DFT results

- P42/mnm IrO2(100) on Amm2 BaTiO3(010), fit 3: r2SCAN+rVV10 shortest nearest-neighbor distance across the interface 1.95 Å, interface dipole (ID) 1.77 eV
- TiC(100) [Fm-3m] on top of MoS2(0001) [R3m]: r2SCAN+rVV10 shortest nearest-neighbor distance across the interface 2.81 Å, interface dipole (ID) -0.0450 eV
- NbSe3(001) [P2_1/m] on top of ZnSe(110) [F-43m]: r2SCAN+rVV10 shortest nearest-neighbor distance across the interface 2.52 Å, interface dipole (ID) -0.395 eV
- BAs(110) [F-43m] on top of BiPO4(10-10) [P3_121], lattice match 4: r2SCAN+rVV10 shortest nearest-neighbor distance across the interface 1.45 Å
- MgAg(110) [Pm-3m] on top of BaTiO3(110) [P4mm]: r2SCAN+rVV10 shortest nearest-neighbor distance across the interface 1.96 Å, interface dipole (ID) 0.513 eV
- Fm-3m HfB12(100) on I41/a AgTcO4(001): r2SCAN+rVV10 shortest nearest-neighbor distance across the interface 1.36 Å, interface dipole (ID) -0.842 eV
- P4/mmm FePt(101) on P-3m1 CaCd2Sb2(0001): r2SCAN+rVV10 shortest nearest-neighbor distance across the interface 2.72 Å, interface dipole (ID) 1.13 eV
- WN(0001) [P-6m2] on top of MgF2(100) [P4_2/mnm]: r2SCAN+rVV10 shortest nearest-neighbor distance across the interface 2.04 Å, interface dipole (ID) 0.149 eV
- AuZn(110) [Pm-3m] on top of SrS(100) [Fm-3m]: r2SCAN+rVV10 shortest nearest-neighbor distance across the interface 2.41 Å, interface dipole (ID) 1.50 eV
- Al(110) [Fm-3m] on top of La2Hf2O7(110) [Fd-3m]: r2SCAN+rVV10 shortest nearest-neighbor distance across the interface 1.82 Å, interface dipole (ID) 1.92 eV
- CuSe2(010) [Pnnm] on top of Ba2ZnAs2(110) [Ibam]: r2SCAN+rVV10 shortest nearest-neighbor distance across the interface 2.39 Å, interface dipole (ID) 2.71 eV
- Fm-3m LuS(100) on P-4m2 Ga2AsP(001) [zincblende (100)], fit 2: r2SCAN+rVV10 shortest nearest-neighbor distance across the interface 2.81 Å, interface dipole (ID) -1.85 eV
- Pd(100) [Fm-3m] on top of Ba2HfS4(001) [I4/mmm]: r2SCAN+rVV10 shortest nearest-neighbor distance across the interface 2.26 Å, interface dipole (ID) 2.08 eV
- Pd(110) [Fm-3m] on top of CaP(10-10) [P-62m]: r2SCAN+rVV10 shortest nearest-neighbor distance across the interface 2.29 Å, interface dipole (ID) 2.00 eV
- Fm-3m Al(100) on P4/nmm BaHfN2(001), fit 2: r2SCAN+rVV10 shortest nearest-neighbor distance across the interface 3.92 Å, interface dipole (ID) 2.38 eV
- Ag(110) [Fm-3m] on top of CaAgP(10-10) [P-62m]: r2SCAN+rVV10 shortest nearest-neighbor distance across the interface 2.70 Å, interface dipole (ID) 0.589 eV